Computed values

Sr3ScFe2O9 (P-3m1, trigonal), La incorporated on the Sr sublattice (site 2 of 2), sublattice concentration 1/9
functional: GAM
electronic density of states near the Fermi level (within about 0.4 eV): 0.211 states/eV per atom
degree of spin polarisation around EF: 29.43 %
net spin magnetisation per cell: 22 Bohr magnetons
largest local spin magnetic moment μ_spin: 3.183 Bohr magnetons

(110)-oriented Zr5Ti4Ir4 surface (I4/m, tetragonal), film thickness 7.5 Å
functional: r2SCAN
surface energy σ: 2.2 J m⁻²